## Ta2Ir3Co3 in Pm, cell parameters taken from Mo2Ir3Co3
AM05 results
near-Fermi-level density of states (DOS, window half-width ≈ 0.2 eV): 0.671 states/eV per atom

## NbRu4Al3 in Cmmm, biaxial ε∥ = -0.8%, (100) plane
DFT-PBEsol results
near-Fermi-level density of states (DOS, window half-width ≈ 0.2 eV): 0.465 states/eV per atom
strain energy per atom: 2.395 meV atom⁻¹
mean biaxial stress (tension positive): -3.545 GPa

## SrBaO4 in C2/m
AM05 results
G_Hill: 36.79 GPa
Young's modulus (Voigt–Reuss–Hill average): 95.40 GPa
Poisson's ratio (Hill): 0.297
longitudinal acoustic velocity (polycrystalline average): 4.901 km s⁻¹
polycrystalline transverse sound velocity: 2.635 km s⁻¹

## Ca2ScAgTe4 in P2/m
DFT-r2SCAN results
average volume per atom: 29.6 Å^3/atom

## Ti2Te in P63/mmc
mBEEF results
average volume per atom: 19.6 Å^3/atom

## AgBC4N4 in P-43m, P = 6 GPa
DFT-PBEsol results
remark: doubtful
harmonic mean of the directional hole effective masses: 2.917 m_e

## CaGe2P2 in R-3m, biaxial ε∥ = +0.8%, (0001) plane
DFT-r2SCAN results
theoretical VBM–CBM gap: 0.00 eV

## 4H-ZnS in P63mc, uniaxial [1-100] strain of -2%
Stillinger-Weber (force field) results
strain energy per atom: 1.699 meV atom⁻¹
longitudinal stress in uniaxial tension (+) or compression (−): -1.459 GPa

## In5GaP4Sb2 in Cm, under biaxial strain of +1.6% in the (001) plane, other dimensions fixed
DFT-r2SCAN results
strain energy per atom: 5.666 meV atom⁻¹
mean biaxial stress (tension positive): 2.031 GPa

## Zr3TaAu8 in Immm, on the lattice of TaNb3Au8
HISS results
theoretical VBM–CBM gap: 0.00 eV

## SrTaNO2 in Ima2
CAM-B3LYP results
theoretical minimum direct band gap: 4.511 eV
experimental value: SrTaNO2 (perovskite, I4/mcm): band gap 2.2 eV

## Co2Ni2Cu in R3m
DFT-r2SCAN results
total magnetic moment per atom: 1.00 μ_B/atom

## NpP2 in P4/nmm
PET-OMat-S (machine-learned potential) results
single-crystal elastic constant C44: 40.87 GPa
Poisson's ratio (Hill): 0.263
longitudinal acoustic velocity (polycrystalline average): 4.335 km s⁻¹
polycrystalline transverse sound velocity: 2.458 km s⁻¹
θD^el: 309.4 K

## MgSc3Se in Cmcm
DFT-PBEsol results
theoretical VBM–CBM gap: 0.00 eV

## antiperovskite Cu4N
TM results
average volume per atom: 11.0 Å^3/atom

## CuAg6Sn2 in P-62m
DFT-PBEsol results
remark: doubtful: the k-mesh, or the interpolation on it, may be too coarse
near-Fermi-level density of states (DOS, window half-width ≈ 0.2 eV): 0.246 states/eV per atom